Calculated properties

r2SCAN with a full core hole gives an O atom (neighbours Ga at 1.87 Å (which has 4 O), Zn at 1.90 Å (3 O), Zn at 1.99 Å (4 O), In at 2.36 Å (5 O); 2.94 Å from the defect) at an O vacancy (charge +2; the missing O was bonded to 1 Ga and 2 Zn; nearest metals Zn at 2.6 Å, Zn at 2.8 Å, Zn at 2.9 Å, Ga at 2.9 Å and Ga at 3.5 Å) in amorphous-phase InGaZnO₄ (remark: such values missed their lab check; a learned potential made the glass) an O K-edge absorption onset shift relative to the same atom without the defect of 0.23 eV and an O K-edge absorption centroid shift relative to the same atom without the defect of 0.00 eV. r2SCAN with a full core hole gives an O atom (neighbours In at 2.09 Å (which has 5 O), In at 2.12 Å (5 O), In at 2.12 Å (5 O); 2.35 Å from the defect) at an O vacancy (charge 0; the missing O was bonded to 3 In and 1 Ga; nearest metals In at 1.7 Å, Ga at 1.7 Å, In at 2.6 Å, In at 2.8 Å and In at 3.5 Å) in a-InGaZnO (In:Ga:Zn = 3:1:1) (remark: such values missed their lab check; a learned potential made the glass) an O K-edge absorption onset shift relative to the same atom without the defect of -0.25 eV and an O K-edge absorption centroid shift relative to the same atom without the defect of -0.47 eV.